Calculated properties

[B3LYP-D4/C-PCM] Ga(OH)2(H2O)–NHGa(OH)2(H2O) in aqueous solution, reactant state, dash marks the bond to be attacked: r(Ga–N_leaving) = 1.963 Å